First-principles data

crystal; space group; system; observed; theory; remark; result
wurtzite zinc(II) oxide; P6₃mc; (0001) plane strained biaxially by -1.5%, remaining dimensions unchanged; unstrained ZnO (P63mc): band gap = 3.4 eV (0 K); HSE06@PBE; -; calculated minimum vertical band gap 2.635 eV
Na₂HgS₂; I4/mmm; -; -; PBEsol+D3; doubtful; direction-averaged hole mass mh (harmonic mean) 1.094 m_0